Simulation summary

Within transition-state theory on rev-vdW-DF2 with r2SCAN+rVV10's prefactor, a single Cu adatom on Ru(0001), with a full layer of H in fcc hollows (remark: the same calculation in r2SCAN+rVV10 missed its lab check on barriers) is found to have a rate per path of hopping in the easiest direction (25 °C) of 1.2e+08 s⁻¹, a rate per path of hopping in the easiest direction (100 °C) of 9.2e+08 s⁻¹, a rate per path of hopping in the easiest direction (250 °C) of 8.9e+09 s⁻¹ and a rate per path of hopping in the easiest direction (400 °C) of 3.1e+10 s⁻¹.
O substituting for N at the I1 intrinsic stacking fault on (0001) in gallium nitride [P6$_{3}$mc] (defect charge of +1) was studied in r2SCAN, where its Bader charge of O (on the site nearest the fault plane) equals -1.34 e, its distance from O to its nearest atom (on the site nearest the fault plane) equals 2.028 Å, its Bader charge of O (far from the fault) equals -1.35 e and its distance from O to its nearest atom (far from the fault) equals 2.028 Å.
Within ωB97X-D3(BJ), gaseous MnOCl⁻ (sextet, anion of: chlorooxomanganese) is found to have a Mn-O distance of 1.697 Å, a Mn-Cl distance of 2.323 Å and a Cl-Mn-O angle of 180 degrees.
Within r2SCAN on HSE06 geometries, a phosphorus dopant on a nitrogen site (PN) in wurtzite aluminum nitride [P6$_{3}$mc] (charge +3, spin 1/2, about C1 symmetry, nucleus: Al with 4 N at 1.87 to 2.01 Å, 3.06 Å from the atom with the most spin) (remark: a lower, rearranged state exists) is found to have a quadrupole coupling eQVzz/h of ²⁷Al of 10.3 MHz and a net spin on the atom (in its Voronoi cell) of 0.007 electrons.
Within r2SCAN-D4//ωB97X-D3(BJ), gaseous TaCl(NMe2) (name: chloro(dimethylamido)tantalum) (remark: a ground state's spin is unsure) is found to have an electronic energy of the quartet relative to the doublet of -0.02 eV.
the In(OH)$_{2}$(H$_{2}$O)–SbH$_{2}$ molecule in water (pre-attack state, target bond denoted by the dash) was studied in ωB97M-V/SMD//B3LYP-D4, where its In-Sb Wiberg bond order (bond to the leaving group) equals 0.98, its intrinsic atomic orbital charge on the central In equals 1.25 e, its intrinsic atomic orbital charge on the leaving Sb equals 0.10 e, its HOMO energy equals -8.595 eV and its LUMO energy (may be a diffuse state) equals 0.283 eV.
Interstitial hydrogen atom at a 90° Shockley partial dislocation in silicon [Fd-3m] (Burgers vector 1/6⟨112⟩, line along ⟨110⟩, glide plane (111), core structure: glide set, with the double-period reconstruction, one defect per 15.4 Å of line) was studied in r2SCAN (remark: this method missed its lab check), where its binding energy to the dislocation (positive if they attract, Fermi level 0.07 eV above the valence band) equals 0.44 eV and its binding energy to the dislocation (positive if they attract, Fermi level 0.59 eV above the valence band) equals 0.61 eV.
Within transition-state theory on RPBE with r2SCAN+rVV10's prefactor, a single Cu adatom on Ir(111) under 1.5% of biaxial compression (remark: not checked against measurements; only a scale, as the barrier is under 3 kT) is found to have a rate per path of hopping in the easiest direction (250 °C) of 1.2e+11 s⁻¹ and a rate per path of hopping in the easiest direction (400 °C) of 2.4e+11 s⁻¹.
Within PBEsol, Zr5Te4 [I4/m] (r2SCAN structure) is found to have a mean Fermi velocity of 2.94 ×10⁵ m/s.
the gas-phase dissociative ionization e⁻ + Si(OtBu)3 → Si(OtBu)2⁺ + OtBu + 2 e⁻ was studied in B2GP-PLYP-D3(BJ)//ωB97X-D3(BJ) (remark: not checked against measurements), where its thermochemical threshold energy at 0 K equals 10.83 eV.
Within RPBE on r2SCAN geometries, manganese diffusion by exchange with a vacancy in ruthenium aluminide [Pm-3m] (substitutional on the Ru site, paired with V_Ru) (remark: not checked against measurements; an upper bound; activation energies built on it missed their lab check) is found to have a migration barrier (in all three dimensions) of 2.10 eV and a top of the highest hop in which the guest moves (above the lowest guest-vacancy pair) of 2.01 eV.
A germanium dopant on a silicon site complexed with a carbon-on-silicon antisite (GeSi–CSi) in 4H-silicon carbide [P6$_{3}$mc] (4H polytype, charge 0, Cs symmetry, local vibrational mode: the highest of 4, mostly of atoms other than the defect's C, in a phonon gap) was studied in HSE06 at r2SCAN's lattice (remark: its lab check passed, but had no case like this), where its harmonic wavenumber equals 731 cm-1.
Within B2GP-PLYP-D3(BJ)//ωB97X-D3(BJ), the gas-phase dissociative ionization e⁻ + PMe2(NEt2) → PMe(NEt2)⁺ + CH3 + 2 e⁻ (remark: not checked against measurements) is found to have a thermochemical threshold energy at 0 K of 8.82 eV.
Within r2SCAN on HSE06 geometries, an oxygen-site vacancy complexed with a nitrogen dopant on an oxygen site (VO–NO) in baddeleyite (zirconia) (charge 0, spin 1/2, on the O site with 4 Zr at a mean 2.21 Å and the O site with 3 Zr at a mean 2.09 Å, about C1 symmetry, nucleus: N with 4 Zr at 2.09 to 2.24 Å, part of the defect, 4.41 Å from the atom with the most spin) (remark: in a test radical the isotropic part was over 25% off the all-electron value) is found to have an isotropic ¹⁴N hyperfine coupling a of 2.38 MHz and an axial ¹⁴N hyperfine coupling b (A∥ = a + 2b) of 1.58 MHz.
the gas-phase dissociation C6H5Br⁻ → C6H4Br⁻ (SMILES Brc1[c]cccc1) + H (parent molecule: bromobenzene) was studied in ωB97M-V//ωB97X-D3(BJ) (remark: not checked against measurements), where its dissociation energy at 0 K equals 3.09 eV.
Within PBEsol, rock-salt-structured MgO with Mg-site Be substitution (2 in 16 f.u.) (one quasi-random cell, (111) film at +1% biaxial strain, space group P1, pseudocubic axes a ≤ b ≤ c, single domain at 0 K and fixed strain) (remark: the same calculation in r2SCAN+rVV10 missed its lab check; r2SCAN+rVV10 misses the rise in permittivity seen in real (Be,Mg)O films) is found to have a mean static permittivity of 10.6, a static permittivity normal to the film of 10.4, a static permittivity along a of 10.3, a static permittivity along b of 10.4 and a static permittivity along c of 11.2.